r²SCAN predicts that trigonal CaLiP [P31m] has a length of lattice vector a of 6.986 Å and a c lattice constant of 4.140 Å.